Computed values

A (100)-oriented surface of CuNiRhTa [I-4m2] (3.8 Å thick film) was studied in SevenNet-l3i5 (machine-learned potential), where its surface formation energy equals 1.75 J/m2.
A (001)-oriented surface of pyroxene CoGe$_{2}$O$_{6}$Sr (7.9 Å thick film) was studied in r2SCAN, where its surface formation energy equals 0.92 J/m2.
Within r²SCAN+SOC, a (10-11)-oriented surface of BiF$_{6}$Fr$_{2}$ [P-3m1] (7.6 Å thick film) (remark: doubtful: it includes the strain energy of another functional's geometry) is found to have a surface formation energy of 0.16 J/m2.
Within HSE06, a (010)-oriented surface of Ca$_{3}$Ni$_{2}$Sn$_{4}$ [C2/m] (6.8 Å thick film) (remark: doubtful: it includes the strain energy of another functional's geometry) is found to have a surface formation energy of 0.91 J/m2.
Within optB88-vdW, a (100)-oriented surface of K$_{2}$PdS$_{2}$ [Immm] (7.2 Å thick film) (remark: doubtful: it includes the strain energy of another functional's geometry) is found to have a surface formation energy of 0.95 J/m2.
Within HSE06, the (11-20) surface of Pb3SnO6 [R-3] (5.9 Å film) is found to have a surface formation energy of 0.39 J/m2.
Within r2SCAN, a (100)-oriented surface of GaTi$_{3}$Zn$_{2}$ [Cmmm] (4.0 Å thick film) is found to have a surface formation energy of 1.83 J/m2.
A (10-11)-oriented surface of Co$_{6}$Sn$_{6}$Ti [P6/mmm] (8.0 Å thick film) was studied in PBEsol (remark: doubtful), where its surface formation energy equals 1.38 J/m2.
The (110) surface of TiMnIrSn [F-43m] (6.5 Å film) was studied in r2SCAN (remark: doubtful), where its surface formation energy equals 1.04 J/m2.
Within r²SCAN+rVV10, the (100) surface of CaCo2Si2N [I4/mmm] (3.7 Å film) is found to have a surface formation energy of 1.98 J/m2.
A (100)-oriented surface of AlMoSb [I4mm] (5.2 Å thick film) was studied in PBEsol, where its surface formation energy equals 1.86 J/m2.
A (100)-oriented surface of Ni$_{2}$Sb$_{2}$Y [P4/nmm] (4.4 Å thick film) was studied in r²SCAN+rVV10, where its surface formation energy equals 0.85 J/m2.
The (110) surface of TaNbWMo [P4mm] (4.5 Å film) was studied in MACE-MPA-0 (machine-learned potential), where its surface formation energy equals 2.63 J/m2.
Within r²SCAN+D3(BJ)-ATM, a (11-20)-oriented surface of CGaNb$_{2}$ [R-3m] (9.4 Å thick film) (remark: doubtful: it includes the strain energy of another functional's geometry) is found to have a surface formation energy of 2.66 J/m2.
Within PBEsol, a (11-20)-oriented surface of CuMgP$_{2}$Y [P3m1] (16.0 Å thick film) is found to have a surface formation energy of 1.15 J/m2.
Within r2SCAN, a (110)-oriented surface of Co$_{4}$Zn [I4/m] (11.8 Å thick film) is found to have a surface formation energy of 2.65 J/m2.
The (11-20) surface of HgGa4Sb4Te [R3m] (6.5 Å film) was studied in optPBE-vdW (remark: doubtful: it includes the strain energy of another functional's geometry), where its surface formation energy equals 0.46 J/m2.
A (010)-oriented surface of Ba$_{2}$HPPd [P2$_{1}$/m] (8.8 Å thick film) was studied in AM05, where its surface formation energy equals 0.65 J/m2.
A (11-20)-oriented surface of ordered Cd$_{0.5}$Zn$_{0.5}$Se$_{0.75}$Te$_{0.25}$ [R3m] (4.2 Å thick film) was studied in HSE06, where its surface formation energy equals 0.22 J/m2.
A (100)-oriented surface of AuCaGa [Imm2] (6.7 Å thick film) was studied in PET-OMat-S (machine-learned potential), where its surface formation energy equals 0.84 J/m2.
A (010)-oriented surface of GaMnNi$_{3}$ [C2/c] (12.9 Å thick film) was studied in r2SCAN, where its surface formation energy equals 2.33 J/m2.
Within WC, the (001) surface of Pd2Ni [I4/mmm] (16.3 Å film) (remark: doubtful: it includes the strain energy of another functional's geometry) is found to have a surface formation energy of 1.78 J/m2.
A (110)-oriented surface of IrMgScZr [F-43m] (9.4 Å thick film) was studied in SCAN+rVV10 (remark: doubtful: it includes the strain energy of another functional's geometry), where its surface formation energy equals 1.44 J/m2.
A (100)-oriented surface of CuNbPtRh [I-4m2] (3.9 Å thick film) was studied in LDA (remark: doubtful: it includes the strain energy of another functional's geometry), where its surface formation energy equals 2.78 J/m2.